Calculated properties

According to HSE06 hybrid DFT, chromium replacing zirconium in monoclinic ZrO2 (space group P21/c) (charge +1, spin 1/2, about C1 symmetry, nucleus: Zr with 7 O at 2.03 to 2.30 Å, 3.13 Å from the atom with the most spin) (remark: hardly checked against measurements for such a metal; the isotropic part is numerically unsure by about 3 MHz; the isotropic part lacks core polarization) has an isotropic ⁹¹Zr HFCC of -21.0 MHz. At the PBEsol on HSE06 geometries level, a pair made of tungsten replacing hafnium and magnesium replacing hafnium in ZrHfO4 (space group Pc) (polar orthorhombic phase, Hf and Zr in alternate (001) planes, charge -1, spin 1/2, about C1 symmetry, nucleus: Zr with 7 O at 2.02 to 2.26 Å, 3.44 Å from the atom with the most spin) (remark: hardly checked against measurements for such a metal; the isotropic part is numerically unsure by about 3 MHz; the isotropic part lacks core polarization) shows an isotropic ⁹¹Zr HFCC of -16.6 MHz.